Within rev-vdW-DF2, Ru(10-11) with adsorbed CNH is found to have a shortest C-Ru distance (adsorbate C, surface Ru) of 2.03 Å, a shortest N-Ru distance (adsorbate N, surface Ru) of 2.10 Å, a carbon–nitrogen bond length in the adsorbate of 1.35 Å and a nitrogen–hydrogen bond length in the adsorbate of 1.02 Å.